Computed values

[GGA-PBEsol] orthorhombic InSc₂N₃ (Immm, no. 71), neutral scandium on the indium site, under +2.4% of biaxial strain in the (001) plane ({110} on the underlying cubic axes), 30-atom cell, from the pure elements: energy of formation = -4.5 eV
[r²SCAN+D4] LiAgBi2O6 (R3): volume = 13 Å^3/atom
[GGA-PBEsol] 4H-silicon carbide, substitutional phosphorus impurity at the carbon site (site 1 of 2), 1 in 16: computed largest gap near EF = 0.964 eV, computed energy of the lowest unoccupied state relative to the highest occupied state = 0.000 eV [expt.: undoped SiC (4H, P63mc): band gap 3.2 eV (indirect)]
[r²SCAN] Zr2CN (R-3m): DOS within ~0.2 eV of EF = 0.235 states/eV per atom, avg. Fermi velocity vF = 8.646 10⁵ m/s
[Stillinger-Weber (force field)] monoclinic Hg₃S₂Se(010) surface (Cm, no. 8), 6.3 Å film: surface energy = 0.6 J/m^2
[PBE+D3(BJ)] AgSbBr4 (P2/m), sheet, 3 layers: electron effective mass = 0.42 mₑ
[MACE-MPA-0 (machine-learned potential)] rhombohedral Ti₄C₃N (R-3m, no. 166), neutral nitrogen vacancy, 32-atom cell, from the pure elements: energy of formation = 2.7 eV
[optB88-vdW] trigonal SnTaSe₄ (P-3m1, no. 164), neutral tin vacancy, 24-atom cell, from the pure elements (remark: doubtful: it includes the strain energy of another functional's geometry): energy of formation = 2.5 eV
[GGA-PBE] rhombohedral InAgAsI(11-20) surface (R3m, no. 160), 8.6 Å film: VBM depth below vacuum = 5.3 eV
[HSE06@PBE] monoclinic PdPtSe₂S₂ (P2₁/c, no. 14), neutral platinum on the palladium site, 24-atom cell (remark: doubtful: the k-points may have missed a band edge, or a crossing of bands): computed largest gap near EF = 1.246 eV, computed energy of the lowest unoccupied state relative to the highest occupied state = 1.246 eV
[PBE0] trigonal SnTiS₄ (P3m1, no. 156), substitutional vanadium impurity at the tin site, 1 in 4 (remark: doubtful): total spin magnetic moment of the cell = 1 μB
[LDA (VWN)] tetragonal Al₃Ru₂(001) surface (I4/mmm, no. 139), 14.3 Å film (remark: doubtful: it includes the strain energy of another functional's geometry): surface energy = 1.5 J/m^2
[RPBE] triclinic GaIn₅P₄As₂ (P1, no. 1), neutral phosphorus interstitial, 24-atom cell, from the pure elements (remark: doubtful: it includes the strain energy of another functional's geometry): energy of formation = 3.4 eV
[PET-OMat-S+D3(BJ) (machine-learned potential)] monoclinic Mo₂Se₃Te (Cm, no. 8), nanosheet, 1 layer: formation energy = -0.5 eV per atom
[SevenNet-l3i5 (machine-learned potential)] tetragonal Ni₃Co₃Fe₂ (P4mm, no. 99): GH = 71.56 GPa, Young's modulus (Voigt–Reuss–Hill average) = 184.6 GPa, elastic stiffness coefficient c11 = 193.3 GPa, elastic stiffness coefficient c12 = 132.2 GPa, elastic stiffness coefficient c13 = 120.0 GPa, elastic stiffness coefficient c33 = 189.8 GPa
[HSE] monoclinic Zn₂MgCdS₃Se (Cm, no. 8) (remark: doubtful: it includes the strain energy of another functional's geometry): formation energy referenced to the R3m phases of CdZn₃S₃Se and CdMg₃S₃Se = 4.592 meV per atom
[r²SCAN] ZrTi2C3 (P-3m1), neutral C vacancy (next to 6 Ti), 24-atom cell, from the pure elements: energy of formation = 1.2 eV
[MACE-MPA-0 (machine-learned potential)] hexagonal TiSiC₂ (P6₃mc, no. 186), neutral titanium vacancy, 32-atom cell, from the pure elements: energy of formation = 5.5 eV
[PBE+D3] rhombohedral Ga₂In₂PAs₃ (R3m, no. 160), neutral indium vacancy (next to 3 As and 1 P), 32-atom cell, from the pure elements (remark: doubtful: it includes the strain energy of another functional's geometry): energy of formation = 2.9 eV
[rev-vdW-DF2] monoclinic AlTlBr₄ (C2/m, no. 12) (remark: doubtful): direction-averaged hole mass mh (harmonic mean) = 1.199 mₑ
[RPBE] BiNa, film with its surfaces parallel to the (110) planes, about 12 Å thick ({100} on the underlying cubic axes), with Ag for the outermost Na: workfunction = 4.3 eV
[LDA] rock-salt hafnium nitride: formation energy = -2.4 eV per atom [expt.: formation enthalpy -88.2 kcal/mol, or -1.91 eV/atom (B1, 298 K)]
[GGA-PBEsol] rhombohedral NiCo(10-10) surface (R-3m, no. 166), 4.2 Å film: ⟨dNN⟩ = 2.345 Å, slab thickness between the outermost nuclei = 3.206 Å, shortest interatomic distance d_min = 2.324 Å
[r²SCAN] monoclinic Al₁₁La₃ (C2/m, no. 12): DOS within ~0.4 eV of EF = 0.342 states/eV per atom
[r²SCAN] ZnCdO₂, film with its surfaces parallel to the (11-20) planes, about 8 Å thick (on the ordered crystal's own axes), with Hg for the outermost Cd: electron affinity χ = 4.9 eV
[GGA-PBEsol] marcasite chromium diantimonide(010) surface, 6.9 Å film (remark: not the ground state): DOS within ~0.2 eV of EF = 0.703 states/eV per atom, spin polarization P close to the Fermi level = 44.26 %, maximum local spin moment = 3.432 μB
[GFN1-xTB (tight binding)] tetragonal Ge₂SiC (P-4m2, no. 115), neutral silicon on the carbon site, 32-atom cell: DOS within ~0.4 eV of EF = 0.144 states/eV per atom
[GGA-PBE] tetragonal digallium pentatelluride(100) surface (I4/m, no. 87), 11.8 Å film: surface energy = 0.2 J/m^2
[PET-OMAD-S (machine-learned potential)] trigonal yttrium oxyselenide(11-20) surface (P-3m1, no. 164), 7.7 Å film: surface energy = 1.1 J/m^2
[r²SCAN] B1 cesium iodide(001) surface, 15.3 Å film: VBM depth below vacuum = 5.7 eV [expt.: CsI (Pm-3m): ionisation energy 6.45 eV (photoelectric threshold)]
[r²SCAN+D3(BJ)-ATM] TaNbO5 (P1), V substituting for Ta (site 3 of 3), 1 in 6 (remark: doubtful: it includes the strain energy of another functional's geometry): ΔE_sub = 1.9 eV
[BLYP] Rb2ZnNiCl6 (P-3), neutral Cl vacancy, 30-atom cell: total spin magnetic moment of the cell = 5 μB, maximum local spin moment = 1.389 μB